{"compound": "α-cristobalite SiO2(101) with a single-silanol density of 4.9 nm⁻²", "system": "band of the Hf-O stretch of OH bonded to Hf (mixed with the motion of the slab's own bonds; Hf-O stretch of O bonded to Hf and Si; 2 modes per cell) at the reacting site after the step O-HfI3* + H2O → O-HfI2(OH)* + HI (earlier: HfI4 binds at O-H and loses I as HI), cell area 1.6 nm²", "method": "r2SCAN+rVV10", "remark": "such values missed their lab check in r2SCAN+rVV10; the product may have lower forms; less sure, as it couples to atoms that were held", "intensity-weighted average harmonic wavenumber [cm^-1]": 591, "harmonic band position after H → D exchange [cm^-1]": 588}
{"compound": "ferroelectric orthorhombic hafnium oxide", "system": "Si_Hf–O_i center, charge +2, at a 3-fold site of O, C1 symmetry, local vibrational mode: the 3rd highest of 4", "method": "PBEsol at r2SCAN's lattice", "remark": "its lab check passed, but had no case like this", "harmonic vibrational frequency [cm^-1]": 842}